Computed values

r2SCAN run on Ga6P2AsSb3 [P3m1] finished: lattice parameter a = 4.128 Å, cell length c = 20.24 Å, mass density = 5.119 g cm⁻³, mean nearest-neighbour distance = 2.471 Å, minimum first-shell distance around Ga = 2.353 Å, longest center-to-vertex distance in the Ga coordination polyhedron = 2.659 Å